DFT results

1. Ag2Na3SbO6 (No. 12): DFT-r2SCAN electron band mass 11.00 m₀